Simulation summary

Task: estimate the PBE0 result for Sr24Ca7PbO32 (R3m).
Answer: calculated band gap 5.0 eV

Q: What does HSE06 give for Sr3Ga2O6 (R3c)?
A: The calculated band gap is 4.7 eV.

Task: estimate the HSE06 result for kononovite (NaMg(SO4)F).
Answer: calculated band gap 7.9 eV

Task: estimate the r²SCAN+rVV10 result for Tl16Hg7OsTe16 (P1).
Answer: calculated band gap 0.3 eV